{"formula": "GeSe with an amorphous structure", "case": "reaction Ge-Ge + HF → Ge-F + H-Ge of one molecule with one Ge-Ge bond, product, at a typical 2.53 Å Ge–Ge bond, attacked Ge bonded to 2 Se and 2 Ge, leaving Ge to 2 Se and 2 Ge at 95°, 108° and 139° to the bond", "xc": "r2SCAN+rVV10", "remark": "a learned potential made the glass; other bonds change too", "internuclear distance r(Ge–Ge), attacked atom to leaving atom [angstrom]": 3.34, "distance between the attacked Ge and the F of the molecule [angstrom]": 1.82, "interatomic distance between the reacting molecule's F and the migrating H [angstrom]": 2.45, "d(Ge_leaving–H_transferred) [angstrom]": 1.89}